Calculated properties

With r²SCAN, we obtain for the bcc Mo Σ13 (431)[-111] symmetric tilt grain boundary containing Si (solute coverage of one atom per 1.01 nm²) (remark: this method missed its lab check) an energy change on moving the solute from a substitutional site in bulk Mo to the most stable segregation site of -0.77 eV.